formula  system  functional  ionization potential (IP) [eV]
ε-indium sulphide  (0001) face, film thickness 11.6 Å  PW91  6.77